a single gas-phase pair of neutral Na and Cu atoms (CM-frame energies, classical scattering off the repulsive wall of the lowest electronic state found) was studied in scalar-relativistic ωB97M-V (remark: not checked against measurements), where its momentum-transfer cross section (at 100 eV) equals 2.73 Å², its momentum-transfer cross section (at 300 eV) equals 1.59 Å², its momentum-transfer cross section (at 1000 eV) equals 0.750 Å² and its momentum-transfer cross section (at 3000 eV) equals 0.345 Å².
SiMe4 adsorbed on amorphous HfO2 with 6.7 OH per nm² (not dissociated, surface concentration 0.84E14 cm-2) was studied in rev-vdW-DF2//r2SCAN+rVV10 (remark: not checked against measurements; one small patch, and a learned potential made the glass), where its adsorption energy (negative if bound) equals -0.54 eV.
A Zn atom (bonded to 4 O; 2.42 Å from the defect) at interstitial H (charge -1; as a hydroxyl; nearest metals Zn at 2.3 Å, Zn at 2.4 Å, Ga at 3.0 Å, In at 3.0 Å and Zn at 3.0 Å) in low-density amorphous InGaZnO$_{4}$ (5.53 g/cm³) was studied in HSE06 on r2SCAN geometries (remark: such values missed their lab check; a learned potential made the glass; metals trap two of the electrons, and in HSE06 such forms are almost never as stable as charge +1; includes a lasting rearrangement of the glass; the sign means little, as η is near 1), where its quadrupole coupling C_Q of ⁶⁷Zn equals 3.9 MHz.
a single gas-phase pair of neutral S and Cd atoms (lowest potential curve found, separated-atom asymptote set to zero) was studied in scalar-relativistic r2SCAN (remark: not checked against measurements), where its interaction energy (0.25 Å apart) equals 8194.2 eV, its interaction energy (0.3 Å apart) equals 5459.9 eV, its interaction energy (0.35 Å apart) equals 3778.3 eV, its interaction energy (0.4 Å apart) equals 2644.7 eV, its interaction energy (0.45 Å apart) equals 1902.1 eV and its interaction energy (0.5 Å apart) equals 1405.2 eV.